Q: What does MACE-MPA-0 (machine-learned potential) give for a neutral Sc vacancy in ScAgO2 (space group P63/mmc) (32-atom cell, from the pure elements)?
A: The defect formation enthalpy ΔH_f is 11.97 eV.

Q: What does r2SCAN meta-GGA give for a neutral N interstitial in CuGeAs (space group F-43m) (24-atom cell, from the pure elements) (remark: doubtful: it includes the strain energy of another functional's geometry)?
A: The defect formation enthalpy ΔH_f is 2.21 eV.

Q: What does DFT (PBE) give for a neutral Al-on-In antisite (4-fold site) in In2GaAlO6 (space group Cm) (30-atom cell, from the pure elements) (remark: doubtful)?
A: The defect formation enthalpy ΔH_f is -4.39 eV.

Q: What does MACE-MPA-0 (machine-learned potential) give for the neutral O vacancy (VO) (next to 6 Mg) in trigonal Mg2ZnO3 (space group P-3m1) (24-atom supercell, elemental reference states)?
A: The defect formation enthalpy ΔH_f is 7.36 eV.

Task: estimate the r2SCAN+rVV10 result for neutral Ga on the Al site (GaAl) in trigonal InGaAlP3 (space group P3m1) (24-atom supercell, elemental reference states) (remark: doubtful: it includes the strain energy of another functional's geometry).
Answer: defect formation enthalpy ΔH_f 0.49 eV

Task: estimate the MACE-MPA-0 (machine-learned potential) result for the neutral As self-interstitial (As_i) in cubic ordered InSb0.75As0.25 (space group P-43m) (32-atom supercell, elemental reference states).
Answer: defect formation enthalpy ΔH_f 1.43 eV

Q: What does PET-OMat-S (machine-learned potential) give for the neutral C vacancy (VC) in tetragonal Si2GeC (space group P-4m2) (32-atom supercell, elemental reference states)?
A: The defect formation enthalpy ΔH_f is 0.55 eV.

Q: What does DFT (PBEsol) give for neutral B on the Ga site (BGa) in trigonal ordered Ga0.5Al0.5BN2 (space group P3m1) (32-atom supercell, elemental reference states) (remark: doubtful: it includes the strain energy of another functional's geometry)?
A: The defect formation enthalpy ΔH_f is -3.03 eV.

Q: What does DFT (PBE) give for the neutral Si vacancy (VSi) (site 2 of 2) in orthorhombic IrNiSi2 (space group Pmn21) (32-atom supercell, elemental reference states)?
A: The defect formation enthalpy ΔH_f is 2.90 eV.

Task: estimate the DFT-LDA result for a neutral Cd vacancy in spinel CdGa2O4 (space group Fd-3m) (28-atom cell, from the pure elements) (remark: doubtful: it includes the strain energy of another functional's geometry).
Answer: defect formation enthalpy ΔH_f 5.82 eV

Task: estimate the DFT-LDA result for neutral C on the B site (CB) (next to 5 B and 1 C) in boron carbide (B13C2) (30-atom simulation cell, C-rich chemical potentials) (remark: doubtful: it includes the strain energy of another functional's geometry).
Answer: defect formation enthalpy ΔH_f 0.16 eV

Task: estimate the DFT (PBEsol) result for the neutral Si vacancy (VSi) (site 1 of 2) in tetragonal ordered Si0.375Ge0.625 (space group P-42m) (Si-rich chemical potentials, 32 atoms per supercell, biaxial ε_∥ = -1% in (001)) (remark: doubtful: it includes the strain energy of another functional's geometry).
Answer: defect formation enthalpy ΔH_f 2.75 eV

Task: estimate the DFT (PBE) result for a neutral F interstitial (F_i) in trigonal ordered Ge0.875Si0.125 (space group P3m1) (32-atom simulation cell, Si-rich chemical potentials).
Answer: defect formation enthalpy ΔH_f -2.00 eV

Q: What does DFT (PBEsol) give for the neutral In vacancy (VIn) (next to 6 In and 6 Ti) in hexagonal ZrTiInN (space group P-6m2) (32-atom supercell, elemental reference states) (remark: doubtful: it includes the strain energy of another functional's geometry)?
A: The defect formation enthalpy ΔH_f is 2.59 eV.

Task: estimate the PET-MAD-S 1.6+D3(BJ) (machine-learned potential) result for a neutral Na vacancy in NaCuSe (space group Cmme) (under +0.8% of biaxial strain in the (110) plane, 24-atom cell, from the pure elements).
Answer: defect formation enthalpy ΔH_f 1.74 eV

Q: What does DFT-LDA give for neutral Si on the Ge site (SiGe) (site 4 of 15) in trigonal ordered Si0.0625Ge0.9375 (space group P3m1) (48-atom simulation cell, Ge-rich chemical potentials) (remark: doubtful: it includes the strain energy of another functional's geometry)?
A: The defect formation enthalpy ΔH_f is -0.29 eV.

Task: estimate the LAK result for neutral Pt on the Ir site (PtIr) in monoclinic IrPtSi2 (space group P21/m) (32-atom supercell, elemental reference states) (remark: doubtful: it includes the strain energy of another functional's geometry).
Answer: defect formation enthalpy ΔH_f 0.40 eV

Q: What does RPBE give for a neutral N vacancy (next to 6 Sc) in Sc3InN4 (space group R-3m) (32-atom cell, from the pure elements) (remark: doubtful: it includes the strain energy of another functional's geometry)?
A: The defect formation enthalpy ΔH_f is 3.40 eV.

Task: estimate the MS2 result for the neutral Sb vacancy (VSb) (next to 3 Sb and 3 Te) in monoclinic Ge2BiSb3Te8 (space group Pm) (28-atom supercell, elemental reference states) (remark: doubtful: it includes the strain energy of another functional's geometry).
Answer: defect formation enthalpy ΔH_f 0.85 eV

Q: What does PBE+D3(BJ) give for the neutral Nb self-interstitial (Nb_i) in hexagonal NbMoSe4 (space group P-6m2) (24-atom supercell, elemental reference states)?
A: The defect formation enthalpy ΔH_f is 0.79 eV.

Task: estimate the PET-MAD-S 1.6 (machine-learned potential) result for neutral Si on the C site (SiC) (next to 3 Si and 1 Ti) in hexagonal TiSiC2 (space group P63mc) (32-atom supercell, elemental reference states).
Answer: defect formation enthalpy ΔH_f 2.71 eV

Task: estimate the DFT (PBEsol) result for the neutral Pt vacancy (VPt) (site 3 of 3) in monoclinic Pt3NiSi4 (space group Pm) (32-atom supercell, elemental reference states).
Answer: defect formation enthalpy ΔH_f 1.78 eV

Task: estimate the PBE+D3(BJ) result for neutral Se on the Mo site (SeMo) (next to 6 Se) in trigonal ordered MoS0.5Se1.5 (space group P3m1) (24-atom supercell, elemental reference states).
Answer: defect formation enthalpy ΔH_f 5.27 eV

Task: estimate the DFT-LDA result for the neutral Ag vacancy (VAg) in cubic Cs2RbAgF6 (space group Fm-3m) (40-atom supercell, elemental reference states) (remark: doubtful: it includes the strain energy of another functional's geometry).
Answer: defect formation enthalpy ΔH_f 4.80 eV

Q: What does SevenNet-0 (machine-learned potential) give for the neutral Sb vacancy (VSb) (site 2 of 3) in tetragonal La2AgCuSb4 (space group P-4m2) (32-atom supercell, elemental reference states)?
A: The defect formation enthalpy ΔH_f is 0.93 eV.

Q: What does MS2 give for the neutral Sn vacancy (VSn) in tetragonal SnSi5 (space group I-4m2) (30-atom simulation cell, Si-rich chemical potentials) (remark: doubtful: it includes the strain energy of another functional's geometry)?
A: The defect formation enthalpy ΔH_f is 2.70 eV.

Task: estimate the DFT-LDA result for neutral Se on the Mo site (SeMo) in trigonal ordered W0.5Mo0.5SeTe (space group P3m1) (24-atom supercell, elemental reference states) (remark: doubtful: it includes the strain energy of another functional's geometry).
Answer: defect formation enthalpy ΔH_f 3.76 eV

Task: estimate the DFT-LDA result for a neutral H interstitial (H_i) in hexagonal MnB2 (space group P6/mmm) (24-atom simulation cell, B-rich chemical potentials) (remark: doubtful: it includes the strain energy of another functional's geometry).
Answer: defect formation enthalpy ΔH_f 1.73 eV

Task: estimate the DFT (PBEsol) result for neutral Sb on the P site (SbP) in triclinic ordered AlP0.25As0.25Sb0.5 (space group P1) (32-atom supercell, elemental reference states).
Answer: defect formation enthalpy ΔH_f 0.66 eV

Q: What does BLYP give for the neutral C vacancy (VC) (site 1 of 6) in trigonal ordered Sn0.5Si0.5C (space group P3m1) (36-atom supercell, elemental reference states) (remark: doubtful: it includes the strain energy of another functional's geometry)?
A: The defect formation enthalpy ΔH_f is 0.95 eV.

Q: What does r2SCAN meta-GGA give for the neutral O vacancy (VO) (4-fold site) in hexagonal InMnO3 (space group P63/mmc) (30-atom supercell, elemental reference states) (remark: not the ground state; doubtful: it includes the strain energy of another functional's geometry)?
A: The defect formation enthalpy ΔH_f is 4.57 eV.

Q: What does DFT (PBEsol) give for the neutral O vacancy (VO) (next to 1 Ti) in tetragonal BaPbTi2O6 (space group I4mm) (30-atom supercell, elemental reference states)?
A: The defect formation enthalpy ΔH_f is 5.07 eV.